Calculated properties

With PBE+D3(BJ), we obtain for Ga3BP4 (#215) (remark: doubtful: it includes the strain energy of another functional's geometry) a formation energy referenced to the F-43m phases of BP and GaP of 142.7 meV per atom.